Calculated properties

crystal; space group; functional; result
Ni3Au2CuSn2; Pm, no. 6; r²SCAN; "length of lattice vector a 5.410 Å; length of lattice vector b 4.434 Å; lattice constant c 5.604 Å; density ρ 12.10 g cm⁻³; mean NN distance 2.606 Å; conventional unit-cell parameter β 117.2 °"
Co5Ni6Al; Immm, no. 71; r²SCAN; "N(E) within ~0.4 eV of EF 0.776 states/eV per atom; spin polarization around the Fermi energy -62.91 %; Hill-averaged shear modulus GH 90.17 GPa; Young's modulus E in the Hill approximation 236.3 GPa; maximum local spin moment 2.066 μ_B; Voigt-Reuss-Hill Poisson ratio ν_VRH 0.310"
CTe2; P6_3/mmc, no. 194; r2SCAN+rVV10; "density ρ 7.119 g cm⁻³; mean NN distance 2.510 Å; length of lattice vector a 3.291 Å; lattice constant c 13.29 Å; minimum distance from Te to any other atom 2.510 Å"
VCo2Pt; P4/mmm, no. 123; LDA; "N(E) within ~0.2 eV of EF 0.731 states/eV per atom; average Fermi velocity 2.521 10⁵ m/s; spin polarization around the Fermi energy -32.61 %; maximum local spin moment 0.642 μ_B"